Calculated properties

r²SCAN gives Zn4La3NaI2 (space group R-3m) a transport spin polarisation P_t (negative for minority spin) of 18 %, a lowest plasma frequency ω_p along any direction of 0.09 eV, a largest principal value of the plasma frequency tensor of 1.41 eV, a resistivity–mean free path product of 106.8 10⁻¹⁶ Ω m², a resistivity times electron mean free path along the axis where the product is smallest of 71.5 10⁻¹⁶ Ω m² and a r.m.s. velocity on the Fermi surface of 2.52 10⁵ m/s.
r²SCAN+rVV10 gives Y3Ru2Ge3 (space group Cmcm) a transport spin polarisation P_t (negative for minority spin) of 0.0 %, a r.m.s. velocity on the Fermi surface of 3.02 10⁵ m/s, a lowest plasma frequency ω_p along any direction of 1.76 eV, a resistivity–mean free path product of 33.6 10⁻¹⁶ Ω m², a resistivity times electron mean free path along the axis where the product is smallest of 21.9 10⁻¹⁶ Ω m² and a resistivity scaling figure of merit ρ_0 × λ (worst axis) of 48.1 10⁻¹⁶ Ω m².
r²SCAN gives ScTa3C4 (space group Pm-3m) a transport spin polarisation P_t (negative for minority spin) of 0.0 %, a lowest plasma frequency ω_p along any direction of 6.36 eV, a largest principal value of the plasma frequency tensor of 6.36 eV, a ⟨ρλ⟩ of 10.3 10⁻¹⁶ Ω m², a resistivity times electron mean free path along the axis where the product is smallest of 10.3 10⁻¹⁶ Ω m² and a resistivity scaling figure of merit ρ_0 × λ (worst axis) of 10.3 10⁻¹⁶ Ω m².
r²SCAN+rVV10 predicts that Chevrel phase Mo6HoS8 has a transport spin polarisation P_t (negative for minority spin) of 0.0 %, a r.m.s. velocity on the Fermi surface of 2.17 10⁵ m/s, a lowest plasma frequency ω_p along any direction of 1.08 eV, a resistivity–mean free path product of 45.9 10⁻¹⁶ Ω m², a resistivity times electron mean free path along the axis where the product is smallest of 22.5 10⁻¹⁶ Ω m² and a resistivity scaling figure of merit ρ_0 × λ (worst axis) of 95.7 10⁻¹⁶ Ω m².
GGA-PBE predicts that ScNi4As2 (space group P42/mnm) has a transport spin polarisation P_t (negative for minority spin) of 0.0 % and an ω_p,max/ω_p,mid of 1.6.
r²SCAN+rVV10 predicts that LiSc3Zn8 (space group Pmmm) has a transport spin polarisation P_t (negative for minority spin) of 0.0 %, a r.m.s. velocity on the Fermi surface of 4.82 10⁵ m/s, a lowest plasma frequency ω_p along any direction of 2.50 eV, a resistivity–mean free path product of 15.8 10⁻¹⁶ Ω m², a resistivity times electron mean free path along the axis where the product is smallest of 9.8 10⁻¹⁶ Ω m² and a resistivity scaling figure of merit ρ_0 × λ (worst axis) of 34.1 10⁻¹⁶ Ω m².
r²SCAN predicts that NP-SnPtLa has a transport spin polarisation P_t (negative for minority spin) of 0.0 %, a lowest plasma frequency ω_p along any direction of 2.45 eV, a largest principal value of the plasma frequency tensor of 3.69 eV, a resistivity–mean free path product of 20.8 10⁻¹⁶ Ω m², a resistivity times electron mean free path along the axis where the product is smallest of 13.2 10⁻¹⁶ Ω m² and a resistivity scaling figure of merit ρ_0 × λ (worst axis) of 29.4 10⁻¹⁶ Ω m².
GGA-PBE gives NiAs-type zirconium monotelluride (space group P6_3/mmc) a transport spin polarisation P_t (negative for minority spin) of 0.0 %.
r²SCAN gives AlNbTa6 (space group Pmn2_1) a transport spin polarisation P_t (negative for minority spin) of 0.0 %, a lowest plasma frequency ω_p along any direction of 2.24 eV, a largest principal value of the plasma frequency tensor of 2.82 eV, a resistivity–mean free path product of 17.6 10⁻¹⁶ Ω m², a resistivity times electron mean free path along the axis where the product is smallest of 15.1 10⁻¹⁶ Ω m² and a resistivity scaling figure of merit ρ_0 × λ (worst axis) of 21.6 10⁻¹⁶ Ω m².
GGA-PBEsol predicts that ZnZr7 (space group Cmm2) has a transport spin polarisation P_t (negative for minority spin) of 0.0 %.
r²SCAN predicts that Hf5Si3 (space group P63/mcm) has a transport spin polarisation P_t (negative for minority spin) of 0.0 %, a lowest plasma frequency ω_p along any direction of 2.61 eV, a largest principal value of the plasma frequency tensor of 3.65 eV, a resistivity–mean free path product of 24.1 10⁻¹⁶ Ω m², a resistivity times electron mean free path along the axis where the product is smallest of 17.1 10⁻¹⁶ Ω m² and a resistivity scaling figure of merit ρ_0 × λ (worst axis) of 30.4 10⁻¹⁶ Ω m².
r²SCAN+rVV10 gives RbIn3 (space group P4/nmm) a transport spin polarisation P_t (negative for minority spin) of 0.0 %, a r.m.s. velocity on the Fermi surface of 6.22 10⁵ m/s, a lowest plasma frequency ω_p along any direction of 1.92 eV, a resistivity–mean free path product of 23.2 10⁻¹⁶ Ω m², a resistivity times electron mean free path along the axis where the product is smallest of 17.5 10⁻¹⁶ Ω m² and a resistivity scaling figure of merit ρ_0 × λ (worst axis) of 65.5 10⁻¹⁶ Ω m².
r²SCAN gives Be2CuIr (space group Fm-3m) a transport spin polarisation P_t (negative for minority spin) of 0.0 %, a lowest plasma frequency ω_p along any direction of 7.72 eV, a largest principal value of the plasma frequency tensor of 7.72 eV, a resistivity–mean free path product of 8.0 10⁻¹⁶ Ω m², a resistivity times electron mean free path along the axis where the product is smallest of 8.0 10⁻¹⁶ Ω m² and a resistivity scaling figure of merit ρ_0 × λ (worst axis) of 8.0 10⁻¹⁶ Ω m².
r²SCAN gives Al2CoZr6 (space group P-62m) a transport spin polarisation P_t (negative for minority spin) of 22 %, a lowest plasma frequency ω_p along any direction of 2.11 eV, a largest principal value of the plasma frequency tensor of 5.36 eV, a resistivity–mean free path product of 14.0 10⁻¹⁶ Ω m², a resistivity times electron mean free path along the axis where the product is smallest of 7.4 10⁻¹⁶ Ω m² and a resistivity scaling figure of merit ρ_0 × λ (worst axis) of 25.7 10⁻¹⁶ Ω m².
r²SCAN+rVV10 gives GaPtSr2Ge2 (space group P3m1) a transport spin polarisation P_t (negative for minority spin) of 0.0 %, a r.m.s. velocity on the Fermi surface of 7.02 10⁵ m/s, a lowest plasma frequency ω_p along any direction of 0.92 eV, a resistivity–mean free path product of 33.1 10⁻¹⁶ Ω m², a resistivity times electron mean free path along the axis where the product is smallest of 23.5 10⁻¹⁶ Ω m² and a resistivity scaling figure of merit ρ_0 × λ (worst axis) of 178.1 10⁻¹⁶ Ω m².
r²SCAN gives AuPb2SrO6 (space group Cmmm) a transport spin polarisation P_t (negative for minority spin) of 0.0 %.
r²SCAN+rVV10 predicts that La5B2N6 (space group C2/m) has a transport spin polarisation P_t (negative for minority spin) of 0.0 %, a r.m.s. velocity on the Fermi surface of 4.90 10⁵ m/s, a lowest plasma frequency ω_p along any direction of 1.15 eV, a resistivity–mean free path product of 64.9 10⁻¹⁶ Ω m², a resistivity times electron mean free path along the axis where the product is smallest of 35.3 10⁻¹⁶ Ω m² and a resistivity scaling figure of merit ρ_0 × λ (worst axis) of 170.2 10⁻¹⁶ Ω m².
r²SCAN gives A15 IrV3 (space group Pm-3n) a transport spin polarisation P_t (negative for minority spin) of 0.0 %, a lowest plasma frequency ω_p along any direction of 3.93 eV, a largest principal value of the plasma frequency tensor of 3.93 eV, a resistivity–mean free path product of 14.1 10⁻¹⁶ Ω m², a resistivity times electron mean free path along the axis where the product is smallest of 14.1 10⁻¹⁶ Ω m² and a resistivity scaling figure of merit ρ_0 × λ (worst axis) of 14.1 10⁻¹⁶ Ω m².
r²SCAN predicts that OsSc6Te2 (space group P-62m) has a transport spin polarisation P_t (negative for minority spin) of 0.0 %, a lowest plasma frequency ω_p along any direction of 1.56 eV, a largest principal value of the plasma frequency tensor of 2.01 eV, a resistivity–mean free path product of 32.8 10⁻¹⁶ Ω m², a resistivity times electron mean free path along the axis where the product is smallest of 24.5 10⁻¹⁶ Ω m² and a resistivity scaling figure of merit ρ_0 × λ (worst axis) of 39.5 10⁻¹⁶ Ω m².
r²SCAN predicts that ThGeSb (space group P4/nmm) has a transport spin polarisation P_t (negative for minority spin) of 0.0 %, a lowest plasma frequency ω_p along any direction of 2.11 eV, a largest principal value of the plasma frequency tensor of 5.28 eV, a resistivity–mean free path product of 17.5 10⁻¹⁶ Ω m², a resistivity times electron mean free path along the axis where the product is smallest of 12.6 10⁻¹⁶ Ω m² and a resistivity scaling figure of merit ρ_0 × λ (worst axis) of 80.4 10⁻¹⁶ Ω m².
r²SCAN gives Mo3Hf3SiAs2 (space group P-62m) a transport spin polarisation P_t (negative for minority spin) of 0.0 %, a lowest plasma frequency ω_p along any direction of 1.86 eV, a largest principal value of the plasma frequency tensor of 3.53 eV, a resistivity–mean free path product of 22.9 10⁻¹⁶ Ω m², a resistivity times electron mean free path along the axis where the product is smallest of 11.7 10⁻¹⁶ Ω m² and a resistivity scaling figure of merit ρ_0 × λ (worst axis) of 43.4 10⁻¹⁶ Ω m².
r²SCAN predicts that In3Y3Lu2 (space group P6_3/mcm) has a transport spin polarisation P_t (negative for minority spin) of -20 %, a lowest plasma frequency ω_p along any direction of 1.10 eV, a largest principal value of the plasma frequency tensor of 2.09 eV, a resistivity–mean free path product of 43.4 10⁻¹⁶ Ω m², a resistivity times electron mean free path along the axis where the product is smallest of 24.6 10⁻¹⁶ Ω m² and a resistivity scaling figure of merit ρ_0 × λ (worst axis) of 70.2 10⁻¹⁶ Ω m².
r²SCAN predicts that Y3Ca2Ge3 (space group P6_3/mcm) has a transport spin polarisation P_t (negative for minority spin) of 35 %, a lowest plasma frequency ω_p along any direction of 0.99 eV, a largest principal value of the plasma frequency tensor of 1.03 eV, a resistivity–mean free path product of 177.8 10⁻¹⁶ Ω m², a resistivity times electron mean free path along the axis where the product is smallest of 174.7 10⁻¹⁶ Ω m² and a resistivity scaling figure of merit ρ_0 × λ (worst axis) of 184.2 10⁻¹⁶ Ω m².
r²SCAN+rVV10 gives CuAcSb2 (space group P4/nmm) a transport spin polarisation P_t (negative for minority spin) of 0.0 %.
r²SCAN gives In5Ti2 (space group P4/mbm) a transport spin polarisation P_t (negative for minority spin) of 0.0 %, a lowest plasma frequency ω_p along any direction of 1.81 eV, a largest principal value of the plasma frequency tensor of 2.96 eV, a resistivity–mean free path product of 36.0 10⁻¹⁶ Ω m², a resistivity times electron mean free path along the axis where the product is smallest of 22.6 10⁻¹⁶ Ω m² and a resistivity scaling figure of merit ρ_0 × λ (worst axis) of 51.0 10⁻¹⁶ Ω m².
r²SCAN+rVV10 gives Ru3Sc4Cl2 (space group I4/mmm) a transport spin polarisation P_t (negative for minority spin) of 0.0 %, a r.m.s. velocity on the Fermi surface of 4.70 10⁵ m/s, a lowest plasma frequency ω_p along any direction of 1.01 eV, a resistivity–mean free path product of 29.3 10⁻¹⁶ Ω m², a resistivity times electron mean free path along the axis where the product is smallest of 21.1 10⁻¹⁶ Ω m² and a resistivity scaling figure of merit ρ_0 × λ (worst axis) of 130.9 10⁻¹⁶ Ω m².
r²SCAN+rVV10 gives PtK3Ge4 (space group Pmmn) a transport spin polarisation P_t (negative for minority spin) of 0.0 %, a r.m.s. velocity on the Fermi surface of 8.06 10⁵ m/s, a lowest plasma frequency ω_p along any direction of 0.26 eV, a resistivity–mean free path product of 37.7 10⁻¹⁶ Ω m², a resistivity times electron mean free path along the axis where the product is smallest of 14.1 10⁻¹⁶ Ω m² and an ω_p,max of 5.42 eV.
GGA-PBE gives RhRu3Ta2B4 (space group P1) a transport spin polarisation P_t (negative for minority spin) of 0.0 %.
r²SCAN gives WNb (space group Cmme) a transport spin polarisation P_t (negative for minority spin) of 0.0 %.
r²SCAN predicts that PdZrAs (space group Pnma) has a transport spin polarisation P_t (negative for minority spin) of 0.0 %, a lowest plasma frequency ω_p along any direction of 2.04 eV, a largest principal value of the plasma frequency tensor of 2.69 eV, a resistivity–mean free path product of 25.5 10⁻¹⁶ Ω m², a resistivity times electron mean free path along the axis where the product is smallest of 20.5 10⁻¹⁶ Ω m² and a resistivity scaling figure of merit ρ_0 × λ (worst axis) of 35.5 10⁻¹⁶ Ω m².
r²SCAN+rVV10 predicts that TaSiAs (space group P4/nmm) has a transport spin polarisation P_t (negative for minority spin) of 0.0 %, a r.m.s. velocity on the Fermi surface of 4.46 10⁵ m/s, a lowest plasma frequency ω_p along any direction of 2.60 eV, a resistivity–mean free path product of 30.9 10⁻¹⁶ Ω m², a resistivity times electron mean free path along the axis where the product is smallest of 28.0 10⁻¹⁶ Ω m² and a resistivity scaling figure of merit ρ_0 × λ (worst axis) of 32.7 10⁻¹⁶ Ω m².
r²SCAN gives ReUB2 (space group Pnma) a transport spin polarisation P_t (negative for minority spin) of 0.0 %, a lowest plasma frequency ω_p along any direction of 1.25 eV, a largest principal value of the plasma frequency tensor of 1.74 eV, a resistivity–mean free path product of 39.8 10⁻¹⁶ Ω m², a resistivity times electron mean free path along the axis where the product is smallest of 30.1 10⁻¹⁶ Ω m² and a resistivity scaling figure of merit ρ_0 × λ (worst axis) of 47.9 10⁻¹⁶ Ω m².